VScO2Br2 (Pmm2)
functional: r2SCAN+U+rVV10
electron effective mass parallel to the layers: 2.5 m_e
conduction-band density-of-states effective mass: 5.0 m_e
effective density of states for electrons at T = 300 K: 2.8e+20 cm⁻³
spacing of the two lowest conduction bands in the spin channel of the CBM: 0.91 eV
hole effective mass: 3.2 m_e
intralayer hole effective mass: 2.1 m_e

C8H6O6Pb (P-1)
functional: r2SCAN+rVV10
electron effective mass parallel to the layers: 5.5 m_e
conduction-band density-of-states effective mass: 5.9 m_e
effective density of states for electrons at T = 300 K: 3.6e+20 cm⁻³
energy offset of the second conduction band from the first: 0.34 eV
hole effective mass: 9.9 m_e
intralayer hole effective mass: 10 m_e

LaH2I (P-3m1)
functional: r2SCAN+rVV10
electron effective mass parallel to the layers: 1.1 m_e
conduction-band density-of-states effective mass: 1.7 m_e
effective density of states for electrons at T = 300 K: 5.5e+19 cm⁻³
energy offset of the second conduction band from the first: 0.90 eV
hole effective mass: 1.3 m_e
DOS effective mass m*_DOS (holes): 2.1 m_e

SrCl2O4 (Ccce)
functional: r2SCAN+rVV10
electron effective mass parallel to the layers: 0.64 m_e
conduction-band density-of-states effective mass: 0.73 m_e
effective density of states for electrons at T = 300 K: 1.6e+19 cm⁻³
energy offset of the second conduction band from the first: 0.99 eV
hole effective mass: 3.0 m_e
intralayer hole effective mass: 3.2 m_e

GaSe2 (P-1)
functional: r2SCAN+rVV10
electron effective mass parallel to the layers: 1.1 m_e
conduction-band density-of-states effective mass: 1.5 m_e
effective density of states for electrons at T = 300 K: 4.8e+19 cm⁻³
energy offset of the second conduction band from the first: 0.26 eV
hole effective mass: 1.6 m_e
intralayer hole effective mass: 2.1 m_e

LiGeVTe3 (P21/m)
functional: r2SCAN+rVV10
electron effective mass parallel to the layers: 7.7 m_e
conduction-band density-of-states effective mass: 9.4 m_e
effective density of states for electrons at T = 300 K: 7.2e+20 cm⁻³
spacing of the two lowest conduction bands in the spin channel of the CBM: 0.00 eV
hole effective mass: 1.6 m_e
intralayer hole effective mass: 1.4 m_e

LaNI (C2/m)
functional: r2SCAN+rVV10
electron effective mass parallel to the layers: 1.1 m_e
conduction-band density-of-states effective mass: 2.9 m_e
effective density of states for electrons at T = 300 K: 1.3e+20 cm⁻³
energy offset of the second conduction band from the first: 1.20 eV
hole effective mass: 0.88 m_e
intralayer hole effective mass: 0.60 m_e

LuSbI6 (C2)
functional: r2SCAN+rVV10
electron effective mass parallel to the layers: 2.1 m_e
conduction-band density-of-states effective mass: 3.0 m_e
effective density of states for electrons at T = 300 K: 1.3e+20 cm⁻³
energy offset of the second conduction band from the first: 0.15 eV
hole effective mass: 1.2 m_e
intralayer hole effective mass: 1.1 m_e

Li2C5O5·2H2O (C2/c)
functional: r2SCAN+rVV10
electron effective mass parallel to the layers: 6.2 m_e
conduction-band density-of-states effective mass: 7.4 m_e
effective density of states for electrons at T = 300 K: 5.1e+20 cm⁻³
energy offset of the second conduction band from the first: 0.13 eV
hole effective mass: 3.5 m_e
intralayer hole effective mass: 2.4 m_e

GeSi2As3 (C2/m)
functional: r2SCAN+rVV10
electron effective mass parallel to the layers: 0.33 m_e
conduction-band density-of-states effective mass: 1.1 m_e
effective density of states for electrons at T = 300 K: 2.9e+19 cm⁻³
energy offset of the second conduction band from the first: 0.02 eV
hole effective mass: 0.57 m_e
intralayer hole effective mass: 0.84 m_e

InZrI6 (C2)
functional: r2SCAN+rVV10
electron effective mass parallel to the layers: 1.6 m_e
conduction-band density-of-states effective mass: 5.5 m_e
effective density of states for electrons at T = 300 K: 3.2e+20 cm⁻³
spacing of the two lowest conduction bands in the spin channel of the CBM: 0.59 eV
hole effective mass: 1.8 m_e
intralayer hole effective mass: 1.2 m_e

AlInCl6 (C2)
functional: r2SCAN+rVV10
electron effective mass parallel to the layers: 1.1 m_e
conduction-band density-of-states effective mass: 1.0 m_e
effective density of states for electrons at T = 300 K: 2.7e+19 cm⁻³
energy offset of the second conduction band from the first: 1.75 eV
hole effective mass: 3.2 m_e
intralayer hole effective mass: 4.1 m_e